{"formula": "La2AgAuO6", "sg": "Pm, No. 6", "xc": "DFT-HSE06", "remark": "doubtful: it includes the strain energy of another functional's geometry", "energy of mixing from LaAuO3 and LaAgO3 in the Ama2 structure [meV/atom]": -1.797}